Relaxed structures from a DFT study of these cases, among others:
- a bilayer of PtSSe (S-Pt-Se from the bottom) on SnS2 in AbC AcB stacking; sites lettered from the bottom, anions in capitals, strained to a common lattice
- a bilayer of PtSSe (S-Pt-Se from the bottom) on SnS2 in AbC BaC stacking; sites lettered from the bottom, anions in capitals, strained to a common lattice
- a bilayer of PtSSe (S-Pt-Se from the bottom) on SnS2 midway between AbC AcB and AbC BaC stacking; sites lettered from the bottom, anions in capitals, strained to a common lattice
- a bilayer of PtSSe (S-Pt-Se from the bottom) on SnS2 in AbC CbA stacking; sites lettered from the bottom, anions in capitals, strained to a common lattice
- a bilayer of PtSSe (S-Pt-Se from the bottom) on SnS2 sliding from AbC AcB to AbC BaC stacking; sites lettered from the bottom, anions in capitals, strained to a common lattice
- a bilayer of PtSSe (S-Pt-Se from the bottom) on SnS2 with its upper layer shifted 1/6 of the cell's long diagonal from AbC CbA stacking; sites lettered from the bottom, anions in capitals, strained to a common lattice
- a bilayer of PtSSe (S-Pt-Se from the bottom) on SnS2 with its upper layer shifted 5/12 of the cell's long diagonal from AbC CbA stacking; sites lettered from the bottom, anions in capitals, strained to a common lattice
- a bilayer of PtSSe (S-Pt-Se from the bottom) on SnS2 with its upper layer shifted 7/12 of the cell's long diagonal from AbC CbA stacking; sites lettered from the bottom, anions in capitals, strained to a common lattice

They can include metastable forms, forms that only their symmetry keeps from distorting, and reference structures, such as a clean host or a free molecule. Many lattices were held, and may come from another functional.

A free-standing sheet (2 S and 1 Sn atoms), relaxed in r2SCAN+rVV10:
3
Lattice="3.1435 -1.8149 0 3.1435 1.8149 0 0 0 17" pbc="T T F"
S 0 0 7.024
Sn 2.096 0 8.5
S 4.191 0 9.976

A free-standing sheet (1 Pt, 1 S and 1 Se atoms), relaxed in r2SCAN+rVV10:
3
Lattice="3.1435 -1.8149 0 3.1435 1.8149 0 0 0 17" pbc="T T F"
S 0 0 7.224
Pt 2.096 0 8.438
Se 4.191 0 9.776

A free-standing sheet (1 Pt, 3 S, 1 Se and 1 Sn atoms), relaxed in r2SCAN+rVV10:
6
Lattice="3.1435 -1.8149 0 3.1435 1.8149 0 0 0 23" pbc="T T F"
S 0 0 6.897
Sn 2.096 0 8.373
S 4.191 0 9.852
S 4.191 0 13.55
Pt 2.096 0 14.765
Se 0 0 16.102

A free-standing sheet (1 Pt, 3 S, 1 Se and 1 Sn atoms), relaxed in r2SCAN+rVV10 with the layers' lateral shift held:
6
Lattice="3.1435 -1.8149 0 3.1435 1.8149 0 0 0 23" pbc="T T F"
S 0.006 0 7.044
Sn 2.099 0 8.521
S 4.182 0 9.999
S 5.242 0 13.404
Pt 3.142 0 14.617
Se 1.046 0 15.955

A free-standing sheet (1 Pt, 3 S, 1 Se and 1 Sn atoms), relaxed in r2SCAN+rVV10:
6
Lattice="3.1435 -1.8149 0 3.1435 1.8149 0 0 0 23" pbc="T T F"
S 0 0 7.244
Sn 2.096 0 8.72
S 4.191 0 10.197
S 0 0 13.205
Pt 4.191 0 14.417
Se 2.096 0 15.756

A free-standing sheet (1 Pt, 3 S, 1 Se and 1 Sn atoms), relaxed in r2SCAN+rVV10 with the layers' lateral shift held:
6
Lattice="3.1435 -1.8149 0 3.1435 1.8149 0 0 0 23" pbc="T T F"
S 6.282 0 7.214
Sn 2.093 0 8.69
S 4.198 0 10.167
S 0.523 0 13.235
Pt 4.715 0 14.447
Se 2.62 0 15.786

A free-standing sheet (1 Pt, 3 S, 1 Se and 1 Sn atoms), relaxed in r2SCAN+rVV10 with the layers' lateral shift held:
6
Lattice="3.1435 -1.8149 0 3.1435 1.8149 0 0 0 23" pbc="T T F"
S 6.284 0 7.193
Sn 2.094 0 8.669
S 4.196 0 10.146
S 1.049 0 13.256
Pt 5.238 0 14.467
Se 3.144 0 15.807

A free-standing sheet (1 Pt, 3 S, 1 Se and 1 Sn atoms), relaxed in r2SCAN+rVV10 with the layers' lateral shift held:
6
Lattice="3.1435 -1.8149 0 3.1435 1.8149 0 0 0 23" pbc="T T F"
S 0 0 7.227
Sn 2.096 0 8.703
S 4.191 0 10.18
S 1.574 0 13.223
Pt 5.761 0 14.433
Se 3.667 0 15.773

A free-standing sheet (1 Pt, 3 S, 1 Se and 1 Sn atoms), relaxed in r2SCAN+rVV10:
6
Lattice="3.1435 -1.8149 0 3.1435 1.8149 0 0 0 23" pbc="T T F"
S 0 0 7.273
Sn 2.096 0 8.749
S 4.191 0 10.225
S 2.096 0 13.178
Pt 0 0 14.386
Se 4.191 0 15.728

A free-standing sheet (1 Pt, 3 S, 1 Se and 1 Sn atoms), relaxed in r2SCAN+rVV10 with the layers' lateral shift held:
6
Lattice="3.1435 -1.8149 0 3.1435 1.8149 0 0 0 23" pbc="T T F"
S 6.283 0 7.042
Sn 2.093 0 8.518
S 4.198 0 9.996
S 3.14 0 13.406
Pt 1.05 0 14.619
Se 5.241 0 15.957

A free-standing sheet (2 S and 1 Sn atoms), relaxed in rev-vdW-DF2:
3
Lattice="3.1618 -1.8255 0 3.1618 1.8255 0 0 0 17" pbc="T T F"
S 0 0 7.005
Sn 2.108 0 8.5
S 4.216 0 9.995

A free-standing sheet (1 Pt, 1 S and 1 Se atoms), relaxed in rev-vdW-DF2:
3
Lattice="3.1618 -1.8255 0 3.1618 1.8255 0 0 0 17" pbc="T T F"
S 0 0 7.22
Pt 2.108 0 8.434
Se 4.216 0 9.779

A free-standing sheet (1 Pt, 3 S, 1 Se and 1 Sn atoms), relaxed in rev-vdW-DF2:
6
Lattice="3.1618 -1.8255 0 3.1618 1.8255 0 0 0 23" pbc="T T F"
S 0 0 6.931
Sn 2.108 0 8.427
S 4.216 0 9.926
S 4.216 0 13.508
Pt 2.108 0 14.722
Se 0 0 16.067

A free-standing sheet (1 Pt, 3 S, 1 Se and 1 Sn atoms), relaxed in rev-vdW-DF2 with the layers' lateral shift held:
6
Lattice="3.1618 -1.8255 0 3.1618 1.8255 0 0 0 23" pbc="T T F"
S 0.008 0 7.076
Sn 2.112 0 8.572
S 4.203 0 10.071
S 5.272 0 13.364
Pt 3.161 0 14.576
Se 1.052 0 15.922

A free-standing sheet (1 Pt, 3 S, 1 Se and 1 Sn atoms), relaxed in rev-vdW-DF2:
6
Lattice="3.1618 -1.8255 0 3.1618 1.8255 0 0 0 23" pbc="T T F"
S 0 0 7.273
Sn 2.108 0 8.768
S 4.216 0 10.265
S 0 0 13.167
Pt 4.216 0 14.38
Se 2.108 0 15.728

A free-standing sheet (1 Pt, 3 S, 1 Se and 1 Sn atoms), relaxed in rev-vdW-DF2 with the layers' lateral shift held:
6
Lattice="3.1618 -1.8255 0 3.1618 1.8255 0 0 0 23" pbc="T T F"
S 6.317 0 7.247
Sn 2.105 0 8.742
S 4.225 0 10.24
S 0.526 0 13.194
Pt 4.742 0 14.406
Se 2.636 0 15.753

A free-standing sheet (1 Pt, 3 S, 1 Se and 1 Sn atoms), relaxed in rev-vdW-DF2 with the layers' lateral shift held:
6
Lattice="3.1618 -1.8255 0 3.1618 1.8255 0 0 0 23" pbc="T T F"
S 6.319 0 7.231
Sn 2.106 0 8.726
S 4.223 0 10.224
S 1.055 0 13.21
Pt 5.268 0 14.421
Se 3.162 0 15.769

A free-standing sheet (1 Pt, 3 S, 1 Se and 1 Sn atoms), relaxed in rev-vdW-DF2 with the layers' lateral shift held:
6
Lattice="3.1618 -1.8255 0 3.1618 1.8255 0 0 0 23" pbc="T T F"
S 6.323 0 7.272
Sn 2.108 0 8.766
S 4.216 0 10.264
S 1.584 0 13.171
Pt 5.794 0 14.379
Se 3.688 0 15.729

A free-standing sheet (1 Pt, 3 S, 1 Se and 1 Sn atoms), relaxed in rev-vdW-DF2:
6
Lattice="3.1618 -1.8255 0 3.1618 1.8255 0 0 0 23" pbc="T T F"
S 0 0 7.326
Sn 2.108 0 8.82
S 4.216 0 10.317
S 2.108 0 13.118
Pt 0 0 14.324
Se 4.216 0 15.675

A free-standing sheet (1 Pt, 3 S, 1 Se and 1 Sn atoms), relaxed in rev-vdW-DF2 with the layers' lateral shift held:
6
Lattice="3.1618 -1.8255 0 3.1618 1.8255 0 0 0 23" pbc="T T F"
S 6.319 0 7.074
Sn 2.105 0 8.57
S 4.223 0 10.068
S 3.158 0 13.366
Pt 1.056 0 14.578
Se 5.271 0 15.925

A free-standing sheet (2 S and 1 Sn atoms), relaxed in optB86b-vdW:
3
Lattice="3.1578 -1.8231 0 3.1578 1.8231 0 0 0 17" pbc="T T F"
S 0 0 7.005
Sn 2.105 0 8.5
S 4.21 0 9.995

A free-standing sheet (1 Pt, 1 S and 1 Se atoms), relaxed in optB86b-vdW:
3
Lattice="3.1578 -1.8231 0 3.1578 1.8231 0 0 0 17" pbc="T T F"
S 0 0 7.218
Pt 2.105 0 8.434
Se 4.21 0 9.781

A free-standing sheet (1 Pt, 3 S, 1 Se and 1 Sn atoms), relaxed in optB86b-vdW:
6
Lattice="3.1578 -1.8231 0 3.1578 1.8231 0 0 0 23" pbc="T T F"
S 0 0 6.929
Sn 2.105 0 8.424
S 4.21 0 9.924
S 4.21 0 13.507
Pt 2.105 0 14.723
Se 0 0 16.07

A free-standing sheet (1 Pt, 3 S, 1 Se and 1 Sn atoms), relaxed in optB86b-vdW with the layers' lateral shift held:
6
Lattice="3.1578 -1.8231 0 3.1578 1.8231 0 0 0 23" pbc="T T F"
S 0.008 0 7.071
Sn 2.109 0 8.567
S 4.198 0 10.066
S 5.266 0 13.365
Pt 3.156 0 14.58
Se 1.051 0 15.928

A free-standing sheet (1 Pt, 3 S, 1 Se and 1 Sn atoms), relaxed in optB86b-vdW:
6
Lattice="3.1578 -1.8231 0 3.1578 1.8231 0 0 0 23" pbc="T T F"
S 0 0 7.267
Sn 2.105 0 8.762
S 4.21 0 10.258
S 0 0 13.17
Pt 4.21 0 14.385
Se 2.105 0 15.734

A free-standing sheet (1 Pt, 3 S, 1 Se and 1 Sn atoms), relaxed in optB86b-vdW with the layers' lateral shift held:
6
Lattice="3.1578 -1.8231 0 3.1578 1.8231 0 0 0 23" pbc="T T F"
S 6.309 0 7.24
Sn 2.102 0 8.735
S 4.22 0 10.232
S 0.526 0 13.198
Pt 4.736 0 14.411
Se 2.632 0 15.761

A free-standing sheet (1 Pt, 3 S, 1 Se and 1 Sn atoms), relaxed in optB86b-vdW with the layers' lateral shift held:
6
Lattice="3.1578 -1.8231 0 3.1578 1.8231 0 0 0 23" pbc="T T F"
S 6.311 0 7.223
Sn 2.103 0 8.718
S 4.217 0 10.216
S 1.054 0 13.214
Pt 5.261 0 14.427
Se 3.158 0 15.777

A free-standing sheet (1 Pt, 3 S, 1 Se and 1 Sn atoms), relaxed in optB86b-vdW with the layers' lateral shift held:
6
Lattice="3.1578 -1.8231 0 3.1578 1.8231 0 0 0 23" pbc="T T F"
S 6.315 0 7.263
Sn 2.105 0 8.758
S 4.211 0 10.255
S 1.582 0 13.176
Pt 5.787 0 14.386
Se 3.684 0 15.737

A free-standing sheet (1 Pt, 3 S, 1 Se and 1 Sn atoms), relaxed in optB86b-vdW:
6
Lattice="3.1578 -1.8231 0 3.1578 1.8231 0 0 0 23" pbc="T T F"
S 0 0 7.315
Sn 2.105 0 8.81
S 4.21 0 10.307
S 2.105 0 13.125
Pt 0 0 14.333
Se 4.21 0 15.686

A free-standing sheet (1 Pt, 3 S, 1 Se and 1 Sn atoms), relaxed in optB86b-vdW with the layers' lateral shift held:
6
Lattice="3.1578 -1.8231 0 3.1578 1.8231 0 0 0 23" pbc="T T F"
S 6.311 0 7.069
Sn 2.102 0 8.564
S 4.218 0 10.063
S 3.154 0 13.368
Pt 1.055 0 14.582
Se 5.264 0 15.93

A free-standing sheet (1 Pt, 1 S and 1 Se atoms), relaxed in LDA:
3
Lattice="3.1241 -1.8037 0 3.1241 1.8037 0 0 0 17" pbc="T T F"
S 0 0 7.248
Pt 2.083 0 8.432
Se 4.165 0 9.751

A free-standing sheet (1 Pt, 3 S, 1 Se and 1 Sn atoms), relaxed in LDA:
6
Lattice="3.1241 -1.8037 0 3.1241 1.8037 0 0 0 23" pbc="T T F"
S 0 0 7.005
Sn 2.083 0 8.481
S 4.165 0 9.961
S 4.165 0 13.489
Pt 2.083 0 14.674
Se 0 0 15.993

A free-standing sheet (1 Pt, 3 S, 1 Se and 1 Sn atoms), relaxed in LDA with the layers' lateral shift held:
6
Lattice="3.1241 -1.8037 0 3.1241 1.8037 0 0 0 23" pbc="T T F"
S 0.007 0 7.164
Sn 2.086 0 8.639
S 4.155 0 10.12
S 5.209 0 13.331
Pt 3.123 0 14.514
Se 1.041 0 15.835

A free-standing sheet (1 Pt, 3 S, 1 Se and 1 Sn atoms), relaxed in LDA:
6
Lattice="3.1241 -1.8037 0 3.1241 1.8037 0 0 0 23" pbc="T T F"
S 0 0 7.389
Sn 2.083 0 8.863
S 4.165 0 10.342
S 0 0 13.106
Pt 4.165 0 14.291
Se 2.083 0 15.613

A free-standing sheet (1 Pt, 3 S, 1 Se and 1 Sn atoms), relaxed in LDA with the layers' lateral shift held:
6
Lattice="3.1241 -1.8037 0 3.1241 1.8037 0 0 0 23" pbc="T T F"
S 6.241 0 7.362
Sn 2.08 0 8.836
S 4.176 0 10.315
S 0.52 0 13.133
Pt 4.686 0 14.317
Se 2.604 0 15.64

A free-standing sheet (1 Pt, 3 S, 1 Se and 1 Sn atoms), relaxed in LDA with the layers' lateral shift held:
6
Lattice="3.1241 -1.8037 0 3.1241 1.8037 0 0 0 23" pbc="T T F"
S 6.242 0 7.348
Sn 2.08 0 8.823
S 4.174 0 10.303
S 1.043 0 13.148
Pt 5.205 0 14.329
Se 3.125 0 15.653

A free-standing sheet (1 Pt, 3 S, 1 Se and 1 Sn atoms), relaxed in LDA with the layers' lateral shift held:
6
Lattice="3.1241 -1.8037 0 3.1241 1.8037 0 0 0 23" pbc="T T F"
S 6.246 0 7.405
Sn 2.083 0 8.879
S 4.168 0 10.359
S 1.565 0 13.092
Pt 5.725 0 14.271
Se 3.645 0 15.596

A free-standing sheet (1 Pt, 3 S, 1 Se and 1 Sn atoms), relaxed in LDA:
6
Lattice="3.1241 -1.8037 0 3.1241 1.8037 0 0 0 23" pbc="T T F"
S 0 0 7.473
Sn 2.083 0 8.946
S 4.165 0 10.427
S 2.083 0 13.025
Pt 0 0 14.202
Se 4.165 0 15.529

A free-standing sheet (1 Pt, 3 S, 1 Se and 1 Sn atoms), relaxed in LDA with the layers' lateral shift held:
6
Lattice="3.1241 -1.8037 0 3.1241 1.8037 0 0 0 23" pbc="T T F"
S 6.245 0 7.157
Sn 2.08 0 8.632
S 4.171 0 10.112
S 3.122 0 13.338
Pt 1.043 0 14.521
Se 5.207 0 15.842

A free-standing sheet (1 Pt, 3 S, 1 Se and 1 Sn atoms), relaxed in r2SCAN+rVV10 with the layers' lateral shift held:
6
Lattice="3.1435 -1.8149 0 3.1435 1.8149 0 0 0 23" pbc="T T F"
S 3.141 1.808 7.129
Sn 2.094 -0.003 8.606
S 4.195 0.01 10.083
S 1.049 0.45 13.319
Pt 5.238 0.456 14.531
Se 3.144 0.456 15.87
